Calculations on ion-pair production in the gas phase (e + Sb(NH2)2 → Sb(NH2)⁺ + NH2⁻ + e) with r2SCAN-D4//ωB97X-D3(BJ) (remark: not checked against measurements) yield a thermochemical threshold energy at 0 K of 9.36 eV.